Relaxed structures from a DFT study of an In vacancy near the interface of pseudomorphic In0.5Ga0.5As on InP(001)

They can include metastable forms and reference structures, such as a clean host or a free molecule. Learned potentials proposed many of the starting structures, and made any amorphous part.

A periodic cell (As56Ga24In71P40, charge -1), relaxed in r2SCAN:
191
Lattice="11.8138 0 0 0 11.8138 0 0 0 35.5036" pbc="T T T"
As 4.364 1.574 0.77
As 10.272 1.573 0.772
As 1.523 4.342 0.769
As 7.43 4.342 0.771
As 4.365 7.481 0.772
As 10.271 7.48 0.77
As 7.43 10.248 0.769
As 1.522 10.25 0.772
In 5.891 0.001 2.215
In 11.798 0.003 2.221
In 5.892 5.909 2.219
In 11.798 5.907 2.217
Ga 8.845 8.864 2.25
Ga 2.938 2.959 2.25
Ga 8.846 2.958 2.25
Ga 2.939 8.866 2.251
As 1.577 1.476 3.704
As 7.487 1.468 3.697
As 4.282 4.456 3.703
As 10.189 4.456 3.704
As 1.579 7.376 3.698
As 7.486 7.378 3.703
As 4.282 10.364 3.703
As 10.188 10.361 3.703
Ga 2.926 0.015 5.186
Ga 8.83 0.009 5.187
In 5.882 2.959 5.159
In 11.783 2.964 5.172
Ga 2.925 5.919 5.187
Ga 8.834 5.919 5.189
In 5.88 8.87 5.167
In 11.786 8.863 5.161
As 4.288 1.492 6.643
As 10.186 1.485 6.645
As 7.461 4.443 6.638
As 1.549 4.457 6.647
As 4.28 7.4 6.645
As 10.192 7.398 6.647
As 1.549 10.357 6.633
As 7.459 10.355 6.647
In 5.865 0.013 8.14
Ga 2.915 2.974 8.1
Ga 8.818 2.966 8.111
In 5.87 5.919 8.123
In 11.771 5.926 8.148
Ga 2.909 8.888 8.102
Ga 8.825 8.88 8.114
In 11.763 11.812 8.133
As 1.552 1.5 9.563
As 7.459 1.501 9.595
As 4.257 4.448 9.58
As 10.18 4.417 9.585
As 7.463 7.408 9.571
As 1.528 7.462 9.589
As 4.255 10.348 9.592
As 10.166 10.345 9.607
Ga 2.865 0.009 11.049
Ga 8.815 5.913 11.032
Ga 2.902 5.976 11.012
Ga 8.827 0.032 11.087
In 11.755 2.914 11.075
In 5.86 2.982 11.067
In 5.86 8.87 11.059
In 11.758 8.913 11.142
As 4.251 1.455 12.537
As 1.478 4.535 12.465
As 7.446 4.468 12.509
As 10.189 7.328 12.516
As 4.255 7.4 12.519
As 7.424 10.371 12.516
As 10.193 1.464 12.58
As 1.512 10.446 12.606
Ga 3.111 3.266 13.714
Ga 8.774 8.804 13.9
Ga 8.888 3.07 13.994
In 5.85 5.923 14.007
Ga 2.889 8.89 13.984
In 5.855 0 14.082
In 11.674 5.84 14.147
In 11.757 0.07 14.234
As 7.545 1.491 15.404
As 1.581 7.372 15.432
As 7.425 7.433 15.432
As 10.16 10.168 15.381
As 4.279 4.389 15.491
As 4.148 10.398 15.494
As 10.299 4.212 15.627
As 0.903 1.602 16.189
Ga 8.868 5.847 16.735
Ga 8.959 11.774 16.787
In 5.888 2.829 16.924
In 11.769 8.776 16.938
In 5.852 8.937 16.922
Ga 2.836 5.846 16.965
Ga 2.657 11.809 17.009
As 10.716 1.348 17.91
As 1.343 4.308 18.122
As 7.472 4.46 18.258
As 4.429 7.213 18.311
As 10.239 7.188 18.335
As 7.502 10.461 18.311
As 4.295 1.324 18.353
As 1.553 10.205 18.456
In 9.136 2.969 19.639
In 2.896 3.041 19.791
In 0.142 5.839 19.83
In 8.884 8.826 19.847
In 5.949 0.018 19.906
In 5.974 5.832 19.919
In 0.034 11.765 19.867
In 3.069 8.729 19.956
P 7.553 1.526 21.224
P 1.508 1.472 21.33
P 10.438 4.391 21.328
P 10.362 10.299 21.348
P 4.464 4.366 21.359
P 1.51 7.338 21.408
P 7.411 7.372 21.368
P 4.512 10.299 21.381
In 0.045 2.904 22.837
In 6.018 2.924 22.773
In 3.002 5.851 22.845
In 8.917 5.864 22.784
In 0.043 8.849 22.838
In 2.991 11.806 22.793
In 8.892 11.809 22.789
In 5.956 8.831 22.875
P 10.362 1.446 24.317
P 4.508 1.456 24.269
P 1.514 4.388 24.329
P 7.438 4.413 24.302
P 4.461 7.351 24.333
P 10.374 7.351 24.3
P 1.524 10.334 24.31
P 7.439 10.334 24.315
In 3.019 2.917 25.77
In 8.896 2.932 25.789
In 0.037 5.882 25.784
In 5.952 5.878 25.786
In 2.983 8.844 25.79
In 8.906 8.837 25.78
In 0.035 11.794 25.787
In 5.942 11.796 25.782
P 1.519 1.459 27.265
P 7.41 1.461 27.276
P 4.467 4.41 27.273
P 10.367 4.416 27.276
P 1.502 7.367 27.275
P 7.417 7.368 27.27
P 4.461 10.325 27.273
P 10.371 10.319 27.275
In 0.035 2.937 28.742
In 2.981 5.888 28.746
In 5.934 8.844 28.746
In 5.934 2.935 28.755
In 8.887 5.892 28.753
In 0.025 8.842 28.754
In 2.979 11.796 28.755
In 8.886 11.796 28.75
P 4.442 1.474 30.241
P 10.354 1.476 30.23
P 1.502 4.413 30.236
P 7.408 4.414 30.238
P 4.443 7.381 30.233
P 10.349 7.382 30.241
P 1.5 10.318 30.239
P 7.407 10.319 30.236
In 2.967 2.944 31.738
In 8.878 2.942 31.733
In 0.015 5.895 31.697
In 5.92 5.896 31.696
In 2.968 8.848 31.736
In 8.873 8.851 31.738
In 0.013 11.803 31.696
In 5.921 11.802 31.698
P 1.475 1.45 33.202
P 7.385 1.451 33.201
P 10.349 4.449 33.202
P 4.442 4.451 33.203
P 1.476 7.357 33.203
P 7.382 7.357 33.202
P 4.441 10.356 33.203
P 10.348 10.357 33.203
In 0 2.947 34.661
In 5.908 2.948 34.661
In 2.955 5.904 34.714
In 8.861 5.902 34.712
In 0 8.856 34.662
In 5.907 8.854 34.662
In 2.953 11.81 34.713
In 8.861 11.81 34.713

A periodic cell (As56Ga24In71P40, net moment 1 μB), relaxed in r2SCAN:
191
Lattice="11.8138 0 0 0 11.8138 0 0 0 35.5036" pbc="T T T"
As 4.375 1.571 0.768
As 10.283 1.57 0.767
As 1.535 4.338 0.768
As 7.442 4.337 0.769
As 4.376 7.478 0.768
As 10.283 7.476 0.768
As 1.534 10.245 0.769
As 7.44 10.243 0.768
In 0.004 0.005 2.209
In 5.91 0.002 2.208
Ga 2.957 2.957 2.244
Ga 8.866 2.955 2.244
In 0.005 5.909 2.209
In 5.912 5.911 2.208
Ga 2.958 8.864 2.244
Ga 8.864 8.861 2.243
As 1.606 1.465 3.697
As 7.515 1.46 3.694
As 10.222 4.447 3.697
As 4.311 4.452 3.694
As 1.609 7.369 3.695
As 7.515 7.368 3.697
As 4.311 10.357 3.698
As 10.217 10.356 3.693
In 5.917 2.959 5.144
In 0.009 8.866 5.146
Ga 2.961 0.008 5.175
Ga 8.868 0 5.174
In 0.011 2.959 5.159
Ga 2.965 5.914 5.175
Ga 8.872 5.909 5.175
In 5.916 8.866 5.152
As 4.331 1.485 6.63
As 10.233 1.474 6.634
As 1.607 4.439 6.639
As 7.508 4.43 6.63
As 4.33 7.389 6.637
As 10.238 7.389 6.63
As 1.596 10.345 6.63
As 7.506 10.339 6.638
In 0.008 0.001 8.116
In 5.918 0.011 8.11
Ga 8.868 2.95 8.092
Ga 2.979 2.966 8.096
In 0.02 5.923 8.111
In 5.927 5.912 8.107
Ga 2.965 8.876 8.089
Ga 8.876 8.861 8.094
As 1.614 1.496 9.561
As 7.508 1.488 9.583
As 4.349 4.427 9.583
As 10.238 4.421 9.553
As 1.61 7.418 9.575
As 7.522 7.391 9.574
As 4.322 10.342 9.57
As 10.23 10.324 9.581
Ga 2.968 0.022 11.026
In 0.021 2.964 11.036
Ga 2.99 5.938 11.009
Ga 8.89 5.896 11.018
In 5.925 8.872 11.039
Ga 8.861 11.803 11.032
In 5.935 2.96 11.092
In 0.017 8.874 11.08
As 4.316 1.468 12.538
As 10.246 1.459 12.479
As 7.563 4.447 12.54
As 1.62 4.479 12.469
As 10.243 7.341 12.513
As 4.344 7.389 12.51
As 7.5 10.346 12.524
As 1.605 10.4 12.525
Ga 2.975 3.028 13.933
Ga 8.871 8.831 13.945
Ga 2.984 8.903 13.94
In 5.922 0.005 14.036
In 11.795 0.024 14.026
Ga 8.923 2.916 13.969
In 0.078 5.933 14.002
In 5.95 5.926 13.995
As 7.556 1.504 15.45
As 4.361 4.413 15.432
As 1.63 7.473 15.437
As 10.211 10.292 15.417
As 1.54 1.648 15.459
As 10.385 4.335 15.48
As 7.558 7.37 15.473
As 4.276 10.351 15.474
Ga 2.975 5.924 16.805
Ga 2.873 0.047 16.918
Ga 8.957 0.03 16.913
In 5.961 2.954 16.945
Ga 8.918 5.827 16.928
In 5.899 8.842 16.936
In 0.008 8.905 16.942
As 11.777 2.862 16.989
As 1.476 4.466 18.173
As 4.372 1.389 18.334
As 10.282 7.301 18.343
As 7.453 10.442 18.32
As 7.635 4.336 18.423
As 4.338 7.267 18.364
As 1.326 10.64 18.407
In 11.36 0.411 19.818
In 9.221 2.571 19.855
In 2.891 2.923 19.862
In 5.972 5.825 19.905
In 11.78 5.847 19.906
In 2.853 8.945 19.853
In 8.839 8.871 19.902
In 5.909 11.8 19.94
P 1.391 1.488 21.339
P 4.403 4.397 21.33
P 1.449 7.383 21.325
P 10.325 10.366 21.337
P 7.394 1.485 21.362
P 10.333 4.369 21.378
P 7.36 7.386 21.369
P 4.403 10.312 21.364
In 2.903 0.007 22.8
In 5.894 2.943 22.833
In 2.948 5.913 22.812
In 8.851 5.888 22.822
In 11.791 8.873 22.815
In 0.021 2.975 22.892
In 5.877 8.846 22.86
In 8.82 11.779 22.851
P 4.402 1.464 24.298
P 10.319 1.465 24.314
P 7.367 4.425 24.311
P 1.493 4.457 24.34
P 4.407 7.369 24.326
P 10.322 7.383 24.3
P 1.459 10.334 24.305
P 7.352 10.319 24.34
In 5.877 -0.001 25.797
In 8.848 2.943 25.793
In 2.955 2.951 25.802
In 5.897 5.897 25.801
In 11.801 5.922 25.797
In 8.849 8.847 25.802
In 2.932 8.862 25.797
In 11.794 11.81 25.792
P 1.466 1.471 27.271
P 7.365 1.471 27.274
P 4.426 4.426 27.287
P 10.326 4.431 27.269
P 1.463 7.387 27.285
P 7.371 7.373 27.282
P 4.412 10.334 27.281
P 10.326 10.332 27.278
In 11.804 2.953 28.748
In 2.939 0 28.762
In 5.902 2.949 28.763
In 2.944 5.906 28.761
In 8.853 5.901 28.762
In 5.896 8.858 28.756
In 11.802 8.863 28.763
In 8.848 11.811 28.755
P 4.417 1.482 30.24
P 10.323 1.484 30.233
P 1.473 4.418 30.236
P 7.384 4.418 30.244
P 4.417 7.39 30.24
P 10.323 7.388 30.241
P 1.473 10.329 30.244
P 7.38 10.326 30.238
In 11.805 0.003 31.699
In 2.948 2.954 31.739
In 8.858 2.951 31.741
In 5.902 5.906 31.7
In 11.809 5.906 31.699
In 2.948 8.861 31.741
In 8.854 8.86 31.739
In 5.901 11.813 31.699
P 1.466 1.453 33.202
P 7.374 1.451 33.203
P 4.433 4.452 33.202
P 10.341 4.452 33.203
P 1.467 7.359 33.202
P 7.374 7.359 33.203
P 4.433 10.36 33.203
P 10.339 10.36 33.202
In 2.952 0.002 34.71
In 8.859 0 34.712
In 0 2.955 34.659
In 5.907 2.954 34.659
In 2.953 5.908 34.711
In 8.86 5.907 34.71
In -0.001 8.862 34.658
In 5.906 8.861 34.658

A periodic cell (As56Ga24In71P40, net moment 1 μB), relaxed in r2SCAN:
191
Lattice="11.8138 0 0 0 11.8138 0 0 0 35.5036" pbc="T T T"
As 4.38 1.574 0.771
As 10.289 1.574 0.771
As 1.54 4.341 0.771
As 7.446 4.343 0.772
As 4.381 7.481 0.77
As 10.287 7.481 0.771
As 7.446 10.248 0.771
As 1.539 10.252 0.774
In 0.014 0.017 2.221
In 5.92 0.011 2.214
Ga 8.874 2.964 2.25
In 0.013 5.918 2.215
In 5.921 5.921 2.217
Ga 2.967 8.872 2.249
Ga 2.965 2.965 2.251
Ga 8.872 8.871 2.25
As 1.615 1.48 3.711
As 7.522 1.472 3.7
As 4.318 4.463 3.701
As 10.226 4.46 3.704
As 1.616 7.38 3.7
As 7.521 7.382 3.707
As 4.319 10.368 3.703
As 10.223 10.369 3.701
Ga 2.974 0.02 5.187
Ga 8.877 0.019 5.185
In 0.02 2.983 5.173
In 5.927 2.974 5.154
Ga 2.972 5.927 5.184
Ga 8.88 5.926 5.186
In 0.02 8.882 5.154
In 5.925 8.883 5.167
As 4.341 1.503 6.642
As 10.243 1.495 6.643
As 7.516 4.447 6.641
As 4.332 7.408 6.647
As 10.248 7.41 6.639
As 1.607 10.359 6.64
As 1.61 4.468 6.657
As 7.513 10.363 6.652
In 0.024 0.024 8.123
In 5.932 0.038 8.135
Ga 2.979 2.981 8.107
Ga 8.887 2.978 8.107
In 5.928 5.928 8.116
In 0.034 5.966 8.14
Ga 2.972 8.893 8.111
Ga 8.89 8.887 8.105
As 1.619 1.512 9.576
As 7.536 1.515 9.601
As 10.261 4.447 9.567
As 4.336 4.454 9.588
As 7.529 7.414 9.568
As 1.61 7.467 9.623
As 4.322 10.37 9.586
As 10.248 10.353 9.593
Ga 2.977 5.949 11.041
Ga 8.904 5.93 11.015
In 5.94 8.899 11.036
Ga 2.959 0.034 11.057
Ga 8.904 0.026 11.059
In 0.042 2.99 11.063
In 5.933 2.987 11.08
In 0.037 8.956 11.144
As 4.336 1.476 12.525
As 10.27 1.507 12.533
As 1.63 4.478 12.517
As 7.56 4.481 12.505
As 4.339 7.433 12.495
As 10.248 7.385 12.516
As 7.527 10.373 12.511
As 1.58 10.509 12.638
In 5.994 5.998 13.945
Ga 2.957 8.905 13.949
In 5.934 0.011 14.014
Ga 3.036 3.02 13.961
Ga 8.901 2.966 13.982
In 0.001 5.892 14.028
Ga 8.914 8.903 13.954
In 0.023 0.239 14.232
As 4.461 4.437 15.347
As 7.556 1.477 15.433
As 1.65 7.386 15.402
As 7.559 7.453 15.445
As 4.305 10.34 15.441
As 10.289 4.342 15.503
As 10.25 10.343 15.466
As 1.696 1.865 15.73
Ga 2.86 5.651 16.758
Ga 8.876 5.848 16.84
Ga 3.017 0.073 16.906
In 5.97 2.952 16.893
In 5.833 8.789 16.937
In 0.098 8.884 16.881
Ga 8.916 0.023 16.95
As 1.224 3.835 17.498
As 10.449 1.562 18.056
As 4.242 7.145 18.268
As 10.336 7.264 18.26
As 7.432 10.369 18.313
As 1.556 10.488 18.339
As 4.468 1.377 18.366
As 7.461 4.529 18.354
In 2.774 2.957 19.625
In 8.911 2.816 19.742
In 11.695 0.081 19.819
In 2.94 8.827 19.816
In 5.847 5.876 19.907
In 8.864 8.815 19.875
In 5.945 11.747 19.972
In 11.619 5.95 20.07
P 1.445 1.486 21.297
P 4.314 4.339 21.253
P 1.477 7.351 21.343
P 10.341 10.307 21.333
P 7.402 1.481 21.358
P 10.286 4.294 21.38
P 7.356 7.358 21.352
P 4.415 10.255 21.362
In 5.837 2.919 22.777
In 2.953 5.841 22.815
In 8.817 5.86 22.83
In 11.79 8.841 22.841
In 2.922 11.799 22.77
In 8.858 11.782 22.823
In 0.025 2.9 22.865
In 5.902 8.824 22.866
P 4.399 1.437 24.288
P 10.33 1.437 24.32
P 1.47 4.41 24.328
P 7.329 4.382 24.286
P 4.411 7.333 24.307
P 10.313 7.342 24.298
P 1.474 10.317 24.293
P 7.38 10.317 24.317
In 2.949 2.921 25.793
In 8.835 2.923 25.775
In 5.894 5.873 25.795
In 11.798 5.886 25.796
In 2.943 8.833 25.782
In 8.851 8.832 25.794
In 5.889 11.794 25.782
In 11.808 11.779 25.796
P 1.468 1.448 27.273
P 7.366 1.452 27.268
P 4.42 4.402 27.277
P 10.314 4.405 27.261
P 1.464 7.364 27.27
P 7.371 7.355 27.27
P 4.419 10.314 27.264
P 10.33 10.309 27.275
In 11.802 2.935 28.745
In 5.9 8.843 28.749
In 5.903 2.934 28.759
In 2.946 5.89 28.754
In 8.854 5.887 28.757
In 11.81 8.842 28.759
In 2.95 11.793 28.757
In 8.853 11.796 28.751
P 4.42 1.467 30.237
P 10.324 1.47 30.232
P 1.472 4.406 30.23
P 7.384 4.407 30.238
P 4.418 7.377 30.233
P 10.326 7.374 30.236
P 1.478 10.314 30.238
P 7.382 10.313 30.233
In 2.951 2.945 31.735
In 8.861 2.944 31.74
In 0 5.897 31.7
In 5.906 5.899 31.698
In 2.955 8.851 31.741
In 8.86 8.852 31.738
In -0.001 11.807 31.698
In 5.909 11.804 31.7
P 1.47 1.448 33.2
P 7.378 1.448 33.203
P 4.435 4.447 33.2
P 10.344 4.447 33.202
P 1.471 7.355 33.203
P 7.378 7.355 33.201
P 4.437 10.354 33.202
P 10.343 10.355 33.2
In 2.959 0.002 34.713
In 8.868 0.001 34.715
In 0.007 2.955 34.662
In 5.913 2.955 34.662
In 2.961 5.908 34.714
In 8.867 5.908 34.713
In 0.007 8.863 34.663
In 5.914 8.861 34.661

A periodic cell (As56Ga24In71P40, net moment 1 μB), relaxed in r2SCAN:
191
Lattice="11.8138 0 0 0 11.8138 0 0 0 35.5036" pbc="T T T"
As 4.368 1.569 0.771
As 10.276 1.568 0.772
As 1.527 4.336 0.769
As 7.435 4.336 0.772
As 4.369 7.476 0.772
As 10.276 7.474 0.771
As 1.527 10.245 0.773
As 7.434 10.242 0.77
Ga 2.943 2.953 2.247
Ga 8.852 2.951 2.248
In 5.898 5.904 2.214
In 11.804 5.901 2.212
Ga 2.945 8.86 2.248
Ga 8.85 8.857 2.247
In 5.896 11.809 2.21
In 11.803 11.811 2.216
As 1.585 1.466 3.703
As 7.495 1.457 3.697
As 4.29 4.449 3.701
As 10.198 4.447 3.703
As 1.588 7.366 3.697
As 7.495 7.368 3.702
As 4.291 10.356 3.702
As 10.195 10.353 3.701
In 5.889 2.95 5.149
Ga 2.935 0.005 5.179
In 11.794 2.955 5.166
Ga 2.934 5.91 5.181
Ga 8.844 5.907 5.182
In 5.89 8.861 5.158
In 11.794 8.854 5.152
Ga 8.838 11.811 5.182
As 4.298 1.482 6.639
As 10.196 1.474 6.642
As 1.563 4.445 6.647
As 7.473 4.428 6.633
As 4.293 7.391 6.642
As 10.204 7.386 6.643
As 1.56 10.343 6.629
As 7.47 10.34 6.647
In 5.874 0 8.126
Ga 2.93 2.962 8.094
Ga 8.828 2.952 8.1
In 5.886 5.908 8.11
In 11.786 5.918 8.136
Ga 2.922 8.877 8.093
Ga 8.838 8.861 8.106
In 11.776 11.8 8.12
As 1.563 1.487 9.558
As 7.471 1.481 9.589
As 4.28 4.437 9.577
As 10.191 4.408 9.575
As 1.546 7.448 9.586
As 7.476 7.389 9.574
As 4.266 10.339 9.588
As 10.181 10.327 9.599
Ga 2.875 -0.001 11.037
Ga 8.833 5.893 11.027
Ga 2.929 5.968 11
In 5.87 8.857 11.045
Ga 8.831 0.001 11.067
In 11.76 2.903 11.053
In 5.882 2.966 11.058
In 11.778 8.902 11.129
As 1.503 4.511 12.444
As 4.264 1.445 12.527
As 7.466 4.454 12.521
As 10.199 7.321 12.514
As 4.274 7.391 12.519
As 7.435 10.346 12.514
As 10.209 1.431 12.554
As 1.526 10.436 12.601
Ga 3.136 3.255 13.701
Ga 8.786 8.791 13.908
Ga 8.872 2.974 13.964
In 5.862 5.91 14.012
Ga 2.909 8.89 13.974
In 11.76 5.868 14.101
In 5.862 11.798 14.061
In 11.766 0.055 14.222
As 7.53 1.471 15.413
As 1.599 7.391 15.443
As 7.448 7.406 15.444
As 10.157 10.173 15.381
As 10.251 4.288 15.528
As 4.271 4.394 15.489
As 4.161 10.396 15.489
As 0.862 1.629 16.164
Ga 8.861 5.863 16.84
Ga 8.954 11.769 16.797
In 5.88 2.841 16.913
In 11.767 8.791 16.931
In 5.856 8.927 16.928
Ga 2.668 0.022 16.993
Ga 2.832 5.849 16.973
As 10.679 1.389 17.895
As 1.311 4.321 18.103
As 4.283 1.349 18.346
As 7.444 4.459 18.284
As 4.405 7.234 18.315
As 7.486 10.466 18.313
As 10.253 7.218 18.361
As 1.532 10.249 18.435
In 9.095 2.982 19.695
In 2.868 3.054 19.798
In 5.928 0.028 19.913
In 0.145 5.843 19.856
In 5.944 5.858 19.938
In 8.866 8.847 19.873
In 0.009 11.801 19.864
In 3.044 8.764 19.959
P 7.528 1.525 21.239
P 1.491 1.485 21.33
P 10.431 4.404 21.341
P 10.356 10.321 21.347
P 4.442 4.376 21.357
P 1.503 7.359 21.409
P 7.399 7.382 21.375
P 4.496 10.314 21.381
In 2.977 0.005 22.805
In 8.883 0.003 22.807
In 5.994 2.936 22.787
In 8.906 5.877 22.803
In 0.03 8.864 22.847
In 0.036 2.913 22.856
In 2.992 5.868 22.857
In 5.943 8.843 22.887
P 4.493 1.464 24.275
P 10.352 1.454 24.323
P 1.506 4.401 24.332
P 7.425 4.42 24.303
P 4.453 7.362 24.337
P 10.365 7.364 24.303
P 1.513 10.344 24.313
P 7.427 10.342 24.32
In 3.008 2.928 25.782
In 8.885 2.941 25.799
In 0.028 5.892 25.793
In 5.943 5.887 25.797
In 8.895 8.846 25.792
In 2.974 8.854 25.8
In 0.026 11.802 25.798
In 5.932 11.805 25.793
P 1.512 1.466 27.269
P 7.403 1.467 27.279
P 4.461 4.416 27.277
P 10.36 4.423 27.277
P 1.495 7.374 27.277
P 7.41 7.374 27.274
P 4.454 10.332 27.276
P 10.364 10.325 27.279
In 0.028 2.943 28.748
In 5.928 2.941 28.762
In 2.975 5.894 28.753
In 8.882 5.897 28.761
In 0.019 8.847 28.761
In 5.928 8.849 28.753
In 2.973 11.802 28.761
In 8.88 11.801 28.757
P 4.439 1.477 30.243
P 10.351 1.479 30.232
P 1.498 4.416 30.237
P 7.405 4.416 30.241
P 4.44 7.384 30.235
P 10.346 7.384 30.243
P 1.497 10.321 30.241
P 7.403 10.321 30.238
In 2.964 2.946 31.741
In 8.875 2.944 31.737
In 0.012 5.897 31.7
In 5.917 5.899 31.699
In 2.966 8.85 31.739
In 8.87 8.852 31.741
In 0.01 11.805 31.698
In 5.918 11.804 31.701
P 1.475 1.449 33.203
P 7.385 1.449 33.202
P 4.442 4.45 33.204
P 10.35 4.448 33.204
P 1.477 7.356 33.204
P 7.382 7.355 33.204
P 4.442 10.355 33.204
P 10.349 10.357 33.204
In 0.001 2.945 34.661
In 5.91 2.947 34.66
In 2.956 5.902 34.713
In 8.862 5.9 34.712
In 0.002 8.854 34.661
In 5.908 8.853 34.661
In 2.954 11.808 34.712
In 8.862 11.808 34.713

A periodic cell (As56Ga24In71P40, charge +1), relaxed in r2SCAN:
191
Lattice="11.8138 0 0 0 11.8138 0 0 0 35.5036" pbc="T T T"
As 4.368 1.57 0.77
As 10.275 1.568 0.769
As 1.528 4.335 0.768
As 7.436 4.334 0.769
As 4.37 7.476 0.77
As 10.277 7.475 0.77
As 1.528 10.242 0.769
As 7.435 10.241 0.769
Ga 8.853 2.948 2.241
Ga 2.944 2.951 2.242
In 5.9 5.903 2.205
In 11.807 5.901 2.205
Ga 2.947 8.858 2.241
Ga 8.853 8.856 2.241
In 5.899 11.809 2.204
In 11.805 11.81 2.205
As 1.59 1.457 3.695
As 7.5 1.452 3.693
As 4.295 4.447 3.694
As 10.205 4.441 3.695
As 1.595 7.361 3.692
As 7.501 7.361 3.696
As 4.296 10.352 3.696
As 10.202 10.351 3.695
In 5.894 2.947 5.135
In 11.8 2.945 5.149
In 5.896 8.854 5.142
In 11.803 8.852 5.137
Ga 2.944 5.905 5.171
Ga 8.851 5.898 5.168
Ga 2.94 11.811 5.167
Ga 8.847 11.806 5.17
As 4.304 1.477 6.626
As 10.205 1.468 6.638
As 1.577 4.426 6.631
As 7.482 4.419 6.625
As 4.307 7.382 6.636
As 10.217 7.376 6.626
As 1.575 10.329 6.625
As 7.483 10.327 6.634
Ga 8.831 2.941 8.087
Ga 2.942 2.953 8.082
In 5.898 5.897 8.096
In 11.803 5.902 8.102
Ga 8.85 8.845 8.08
Ga 2.938 8.862 8.083
In 5.887 11.808 8.094
In 11.794 11.793 8.099
As 1.576 1.476 9.551
As 7.464 1.475 9.579
As 4.304 4.42 9.572
As 10.195 4.413 9.557
As 1.584 7.393 9.57
As 7.494 7.376 9.566
As 4.292 10.332 9.57
As 10.203 10.302 9.572
Ga 2.928 0.009 11.011
In 11.782 2.931 11.015
Ga 2.957 5.921 11.009
Ga 8.848 5.889 11.017
In 5.898 8.855 11.021
Ga 8.824 11.782 10.999
In 5.87 2.942 11.069
In 11.796 8.837 11.061
As 10.191 1.425 12.469
As 4.247 1.466 12.543
As 1.564 4.446 12.452
As 7.498 4.424 12.521
As 10.212 7.321 12.528
As 4.32 7.377 12.51
As 7.474 10.331 12.507
As 1.566 10.372 12.503
Ga 8.834 2.872 13.927
Ga 2.846 2.981 13.942
Ga 8.834 8.82 13.934
Ga 2.966 8.913 13.913
In 0.004 5.84 14.002
In 5.924 5.913 13.995
In 5.87 11.799 13.98
In 11.733 11.778 13.991
As 7.45 1.491 15.433
As 4.29 4.365 15.425
As 1.566 7.455 15.383
As 10.189 10.24 15.439
As 1.417 1.563 15.476
As 10.262 4.247 15.463
As 7.543 7.37 15.472
As 4.26 10.359 15.465
Ga 3.245 6.204 16.584
Ga 8.836 11.79 16.801
Ga 2.902 0.089 16.919
Ga 8.947 5.864 16.915
In 5.945 8.915 16.917
In 5.88 2.935 16.987
As 0.002 3.009 16.994
In 11.795 8.832 16.985
As 10.323 1.426 18.186
As 7.461 4.52 18.339
As 1.531 10.442 18.344
As 4.171 1.572 18.43
As 10.482 7.077 18.418
As 4.4 7.32 18.368
As 7.478 10.461 18.379
In 0.028 0.063 19.929
In 5.832 0.084 19.917
In 8.92 2.977 19.884
In 2.585 3.344 19.857
In 0.417 5.506 19.863
In 8.956 8.775 19.868
In 2.927 8.877 19.929
In 5.928 5.878 19.971
P 7.403 1.508 21.338
P 10.359 10.338 21.334
P 1.478 1.551 21.378
P 4.408 4.415 21.372
P 10.414 4.41 21.36
P 1.477 7.356 21.355
P 7.402 7.41 21.369
P 4.447 10.331 21.373
In 2.96 0.026 22.831
In 8.903 5.905 22.82
In 0.015 8.855 22.84
In 8.86 11.807 22.829
In 11.793 2.929 22.917
In 5.915 2.962 22.852
In 2.992 5.943 22.871
In 5.928 8.874 22.877
P 10.315 1.448 24.349
P 4.441 1.482 24.319
P 1.492 4.444 24.324
P 7.407 4.444 24.305
P 10.349 7.388 24.315
P 1.49 10.346 24.305
P 7.4 10.351 24.332
P 4.456 7.403 24.35
In 5.911 0.008 25.814
In 2.961 2.964 25.808
In 8.854 2.956 25.816
In 0.014 5.911 25.808
In 5.932 5.907 25.812
In 2.959 8.878 25.815
In 8.874 8.86 25.812
In 0.008 11.8 25.813
P 1.483 1.476 27.276
P 7.382 1.481 27.292
P 4.444 4.435 27.281
P 10.343 4.436 27.278
P 1.483 7.392 27.283
P 7.396 7.386 27.288
P 4.437 10.348 27.289
P 10.345 10.334 27.291
In 2.955 0.007 28.772
In 8.864 0.001 28.77
In 0.004 2.954 28.759
In 5.907 2.956 28.773
In 2.961 5.91 28.764
In 8.869 5.907 28.772
In 0.006 8.858 28.774
In 5.912 8.862 28.766
P 4.425 1.488 30.248
P 10.336 1.488 30.241
P 1.486 4.424 30.237
P 7.393 4.425 30.245
P 4.428 7.394 30.242
P 10.336 7.391 30.249
P 1.486 10.332 30.245
P 7.392 10.33 30.244
In 0 0 31.704
In 5.907 -0.001 31.705
In 2.951 2.956 31.746
In 8.861 2.953 31.745
In 0.004 5.903 31.705
In 5.908 5.907 31.705
In 2.955 8.86 31.745
In 8.861 8.86 31.746
P 1.469 1.454 33.205
P 7.377 1.453 33.205
P 4.435 4.455 33.205
P 10.343 4.452 33.205
P 1.471 7.36 33.205
P 7.377 7.36 33.206
P 4.435 10.361 33.206
P 10.342 10.361 33.205
In 2.95 -0.001 34.712
In 5.903 2.951 34.66
In 11.81 2.951 34.66
In 2.951 5.906 34.713
In 8.858 5.904 34.712
In 5.904 8.858 34.66
In 11.811 8.858 34.659
In 8.857 11.811 34.712
